First-principles data

## Ni3PtSi4 [P21/m]
r2SCAN results
cell volume per atom: 13 Å³ per atom

## WB3As5 [P63mc]
r2SCAN results
cell volume per atom: 15 Å³ per atom

## CdZn(CN2)2 [I212121]
HSE06 results
cell volume per atom: 15 Å³ per atom

## KGaSe2 [C2/c]
revTPSS results
cell volume per atom: 29 Å³ per atom

## Ni5Ge3 [C2/c]
r2SCAN results
cell volume per atom: 12 Å³ per atom

## SrFe4O7 [P-31c]
r2SCAN results
cell volume per atom: 13 Å³ per atom

## TlGaP2 [I-42d]
HSE06 results
cell volume per atom: 24 Å³ per atom

## LiWOsGa [F-43m]
r2SCAN results
cell volume per atom: 14 Å³ per atom